- AlSbO<sub>4</sub> (Cmmm, no. 65): GGA-PBE theoretical band gap 1.58 eV
- K<sub>2</sub>MnCl<sub>4</sub> (Fd-3m, no. 227): r²SCAN+U+rVV10 theoretical band gap 4.82 eV
- double perovskite Ba2CdWO6 (Fm-3m, no. 225): PBE0 theoretical band gap 5.38 eV
- CuCo(SeO<sub>3</sub>)<sub>2</sub> (P2<sub>1</sub>/c, no. 14): r²SCAN+U theoretical band gap 1.34 eV
- ZnSnP2 (R3m): r²SCAN theoretical band gap 0.11 eV [experiment: ZnSnP2 (chalcopyrite, I-42d): band gap 1.6 eV (direct, approximate value)]
- Mg2CdP2 (P-3m1): HSE theoretical band gap 1.32 eV
- Li<sub>2</sub>PbO<sub>3</sub> (C2/c, no. 15): r²SCAN theoretical band gap 2.12 eV
- Mn(OH)Cl (Pmn2<sub>1</sub>, no. 31): r²SCAN+U+rVV10 theoretical band gap 3.49 eV
- CdInAlTe<sub>4</sub> (I-4, no. 82): HSE theoretical band gap 1.67 eV
- KSb<sub>4</sub>F<sub>13</sub> (I-4, no. 82): HSE theoretical band gap 6.12 eV
- LiBaMnO<sub>3</sub> (Cmcm, no. 63): r²SCAN+U theoretical band gap 1.74 eV
- LiCu<sub>3</sub>HfSe<sub>4</sub> (P-43m, no. 215): HSE theoretical band gap 2.67 eV
- RbTi3PbBi4 (P6/mmm): r²SCAN theoretical band gap 0.00 eV
- Li<sub>2</sub>AuF<sub>5</sub> (P4/ncc, no. 130): r²SCAN theoretical band gap 2.19 eV
- Hf2ZrO6 (P42/nmc): HSE theoretical band gap 6.03 eV
- LiNiMn<sub>2</sub>F<sub>7</sub> (P-1, no. 2): HSE theoretical band gap 4.74 eV
- KNa<sub>3</sub>HgTe<sub>3</sub> (Pmm2, no. 25): r²SCAN theoretical band gap 0.55 eV
- Li2AlCrO4 (C2/m): r²SCAN+U theoretical band gap 3.81 eV
- Mn(BF<sub>4</sub>)F (Cmc2<sub>1</sub>, no. 36): r²SCAN+U theoretical band gap 5.01 eV
- ordered Mg<sub>0.25</sub>Cd<sub>0.75</sub>Te (R3m, no. 160): HSE theoretical band gap 1.86 eV
- KSH (P2<sub>1</sub>/m, no. 11): GW (G0W0 from r²SCAN) theoretical band gap 5.96 eV
- Tl<sub>2</sub>HgS<sub>2</sub> (Cmce, no. 64): rev-vdW-DF2 theoretical band gap 1.10 eV
- Th<sub>2</sub>O(AsO<sub>4</sub>)<sub>2</sub> (C2/m, no. 12): GGA-PBE theoretical band gap 4.05 eV
- Bi2GeO5 (Cmc21): HSE theoretical band gap 3.87 eV [experiment: Bi2GeO5 (orthorhombic, Cmc21): optical gap 3.35 eV (powder, nanostructure, from absorption edge near 370 nm, nanosheet microflowers, UV-vis diffuse reflectance)]